Simulation summary

Mo5Si3-on-Mo5Si3(110) thermal ALD (Si-terminated starting surface, MoO2Br2 pulse then SiH3Cl pulse), doses: 10 Pa for 2 s then 100 Pa for 10 s, with 5 s purges by a mean-field microkinetic model on RPBE//rev-vdW-DF2 (worse than guessing on published processes) (remark: this model missed its lab check; some by-products' volatility is assumed; saturation is unsure, as dense layers rebuild the surface; no growth of Mo5Si3, with solid SiO2 favoured; that may be false, as this functional puts deposition too far uphill) → net Mo growth per cycle (400 °C) 0.021 atoms/nm², net Si growth per cycle (400 °C) 0.042 atoms/nm²
thermal ALD of MoSi2 on Si-terminated hexagonal MoSi2(10-11) from Mo((CH3)3CN)2(N(CH3)2)2, then Si2Cl6, then H2, doses: 10 Pa for 2 s then 100 Pa for 10 s then 100 Pa for 10 s, with 5 s purges by a mean-field microkinetic model on rev-vdW-DF2 (worse than guessing on published processes) (remark: this model missed its lab check; growth from the precursor alone may be false; the model has no sink for the precursor's carbon, so any that stays limits growth; some by-products' volatility is assumed; saturation is unsure, as dense layers rebuild the surface; no growth of MoSi2, with solid Si3N4 favoured; that may be false, as this functional puts deposition too far uphill) → net Mo growth per cycle (100 °C) 0.00 atoms/nm², net Si growth per cycle (100 °C) 0.00 atoms/nm², net Mo growth per cycle (300 °C) 0.00 atoms/nm², net Si growth per cycle (300 °C) 0.078 atoms/nm², net Mo growth per cycle (400 °C) 0.00 atoms/nm², net Si growth per cycle (400 °C) 0.0083 atoms/nm²
thermal ALD of molybdenum films on Mo(110) from Mo(CO)6, with N2H4 as the second reactant, doses: 10 Pa for 2 s then 100 Pa for 10 s, with 5 s purges by a mean-field microkinetic model on r²SCAN+rVV10//rev-vdW-DF2 (worse than guessing on published processes) (remark: this model missed its lab check; the model has no sink for the precursor's carbon, so any that stays limits growth; saturation is unsure, as dense layers rebuild the surface; unlimited, CVD-like growth from an endless supply of gas, with solid MoN favoured; not yet steady) → net Mo growth per cycle (300 °C) 590 atoms/nm²